First-principles data

crystal & space group & functional & electronic density of states near the Fermi level (within about 0.4 eV) [states/eV per atom] \\
\hline
Rh$_{2}$FeS$_{4}$ & I4$_{1}$/amd & AM05 & 0.569 \\